DFT results

## the intermediate in the aqueous cleavage of the Ga-P bond of Ga(OH)2(H2O)-PH2 (a cluster model of GaP) by acid hydrolysis with H3O⁺, 2 further explicit waters, etchant at 1 mol/L, hydrolysis; at this point: with the bond whole and no new group other than water on the metal
B3LYP-D4/C-PCM results
remark: a structure keeps a stray imaginary mode
Ga-P distance (bond to the leaving group): 2.416 Å

## first transition state in the aqueous cleavage of the Ga-P bond of Ga(OH)2(H2O)-PH2 (a cluster model of GaP) by acid hydrolysis with H3O⁺, 3 further explicit waters, etchant at 1 mol/L, hydrolysis; at this point: H transfer
B3LYP-D4/C-PCM results
Ga-P distance (bond to the leaving group): 2.351 Å
magnitude of the imaginary frequency: 1094 cm-1

## third transition state in the aqueous oxidation of the Ga-P bond of Ga(OH)2(H2O)-PH2 (a cluster model of GaP) by H2O2, 3 further explicit waters, etchant at 1 mol/L, multistep oxidation; at this point: Ga-P breaks
B3LYP-D4/C-PCM results
Ga-P distance (bond to the leaving group): 3.379 Å
magnitude of the imaginary frequency: 32 cm-1

## GaCl2(H2O)-PH2 dissolved in water, before any attack on the bond shown by the dash
B3LYP-D4/C-PCM results
Ga-P distance (bond to the leaving group): 2.327 Å

## TS2 structure on the Ga–P cleavage pathway of Ga(OH)2(H2O)-PH2 (a molecular model of GaP) reacting with HF in water, 6 further explicit waters, etchant at 1 mol/L, a path on which the metal first binds the new group; at this point: 2 H transfers
B3LYP-D4/C-PCM results
Ga-P distance (bond to the leaving group): 2.354 Å
magnitude of the imaginary frequency: 1083 cm-1